Computed values

When ordered RaSe0.25S0.75 (Cmmm, #65) is calculated with r²SCAN+rVV10, the energy separation between the two highest valence bands is 0.00 eV.